DFT results

Ti3Zn2N (P4132), (310) surface by DFT-PBEsol → E_vac − EF 4.03 eV
FeMnP2 (Pmc2_1) by DFT-r2SCAN → B0 148 GPa
Ti2TaGe2 (P4/mbm), (221) surface by DFT-r2SCAN → surface energy γ 1.99 J/m²
(10-10)-oriented FeTaB surface (P-62m) by DFT-r2SCAN → surface energy γ 3.49 J/m²